Compound	Method	Remark	Result
RbO(013) [Immm] on a Ge(100) [Fd-3m] substrate, fit 4	r2SCAN+rVV10	-	W_sep 0.489 J/m²; minimum atom–atom distance between film and substrate 3.56 angstrom; interfacial dipole -3.80 eV
W5Si3(100) [I4/mcm] on a CdP2(010) [Pna2_1] substrate	r2SCAN+rVV10	this method failed a lab check: work of separation	W_sep 2.08 J/m²
La2Hf2O7(110) [Fd-3m] on a Cu2HgGeS4(110) [I-42m] substrate	r2SCAN+rVV10	-	W_sep 0.553 J/m²; minimum atom–atom distance between film and substrate 1.90 angstrom; interfacial dipole -1.29 eV
R-3m SrSn2As2(0001) on Fm-3m Cu(110), fit 4	r2SCAN+rVV10	-	W_sep 1.35 J/m²; minimum atom–atom distance between film and substrate 2.47 angstrom; contact potential difference (CPD) -0.831 eV
BaSb2O6(11-20) [P-31m] on an InGaAs2(001) [P-4m2] [zincblende (100)] substrate	r2SCAN+rVV10	-	W_sep 0.850 J/m²; minimum atom–atom distance between film and substrate 1.91 angstrom; interfacial dipole -0.322 eV
Ti2AlC(0001) [P6_3/mmc] on a LaZn(110) [Pm-3m] substrate, fit 2	r2SCAN+rVV10	-	W_sep 2.76 J/m²; minimum atom–atom distance between film and substrate 2.72 angstrom; contact potential difference (CPD) 1.67 eV
PtAs2(110) [Pa-3] on a CuInSe2(110) [I-42d] substrate	r2SCAN+rVV10	-	W_sep 1.23 J/m²; minimum atom–atom distance between film and substrate 2.36 angstrom; interfacial dipole -0.0427 eV
Ba5Sb4(001) [Cmce] on a BaS(100) [Fm-3m] substrate	r2SCAN+rVV10	-	W_sep 0.502 J/m²; minimum atom–atom distance between film and substrate 3.11 angstrom; interfacial dipole -0.241 eV
Immm Sr2PdO3(001) on P-1 Nb2Se9(010)	r2SCAN+rVV10	-	W_sep 0.738 J/m²; minimum atom–atom distance between film and substrate 1.87 angstrom; interfacial dipole -2.83 eV
SrTiO3(110) [Pm-3m] on a Sb2Te3(0001) [R-3m] substrate	r2SCAN+rVV10	-	W_sep 0.309 J/m²; minimum atom–atom distance between film and substrate 3.24 angstrom; interfacial dipole 0.00513 eV
Ti5Si3(10-10) [P6_3/mcm] on a NiB(010) [Cmcm] substrate	r2SCAN+rVV10	-	W_sep 3.94 J/m²; minimum atom–atom distance between film and substrate 2.33 angstrom; contact potential difference (CPD) -1.49 eV
rutile-structured TiO2(101) with a Pt(001) overlayer	r2SCAN+rVV10	this method failed a lab check: a work of adhesion's change between two substrates	W_sep 1.42 J/m²; W_adh (upper limit 2 × metal surface energy) 1.42 J/m²; Young's contact angle 116 °
Se(10-10) [P3_121] on a BaTiO3(11-20) [R3m] substrate	r2SCAN+rVV10	-	W_sep 0.372 J/m²; minimum atom–atom distance between film and substrate 2.67 angstrom; interfacial dipole 0.0961 eV
AlAs(110) [F-43m] on a CaO(100) [Fm-3m] substrate	r2SCAN+rVV10	-	W_sep 0.749 J/m²; minimum atom–atom distance between film and substrate 1.83 angstrom; interfacial dipole 2.94 eV
AlP(110) [F-43m] on a SrIn2O4(001) [Pnma] substrate	r2SCAN+rVV10	-	W_sep 1.13 J/m²; minimum atom–atom distance between film and substrate 1.70 angstrom; interfacial dipole 1.32 eV
RbTmO2(10-14) [R-3m] on a CuGaS2(110) [I-42d] substrate	r2SCAN+rVV10	-	W_sep 0.744 J/m²; minimum atom–atom distance between film and substrate 1.83 angstrom; interfacial dipole -2.21 eV
Rh(100) [Fm-3m] on a CsPbBr3(010) [Pnma] substrate	r2SCAN+rVV10	this method failed a lab check: work of separation	W_sep 1.35 J/m²
PtSe2(0001) [P-3m1] on a Hf3Te2(001) [I4/mmm] substrate	r2SCAN+rVV10	-	W_sep 0.349 J/m²; minimum atom–atom distance between film and substrate 3.41 angstrom; contact potential difference (CPD) 0.896 eV
AlP(110) [F-43m] on a CaF2(110) [Fm-3m] substrate	r2SCAN+rVV10	-	W_sep 1.25 J/m²; minimum atom–atom distance between film and substrate 1.82 angstrom; interfacial dipole 3.41 eV
TmN(100) [Fm-3m] on a SrTiO3(100) [Pm-3m] substrate	r2SCAN+rVV10	-	W_sep 1.60 J/m²; minimum atom–atom distance between film and substrate 2.07 angstrom; interfacial dipole -1.27 eV
Ti(0001) [P6_3/mmc] on a ZrO2(110) [Fm-3m] substrate	r2SCAN+rVV10	this method failed a lab check: work of separation	W_sep 2.90 J/m²
PbCl2(001) [Pnma] on a Te2O5(100) [P2_1] substrate	r2SCAN+rVV10	-	W_sep 0.645 J/m²; minimum atom–atom distance between film and substrate 2.27 angstrom; interfacial dipole -2.08 eV
Nb(110) [Im-3m] on a Bi2GeTe4(0001) [R-3m] substrate	r2SCAN+rVV10	this method failed a lab check: work of separation	W_sep 2.18 J/m²
LaSF(001) [P4/nmm] on a LaYO3(100) [Pnma] substrate	r2SCAN+rVV10	-	W_sep 1.41 J/m²; minimum atom–atom distance between film and substrate 2.14 angstrom; interfacial dipole 1.07 eV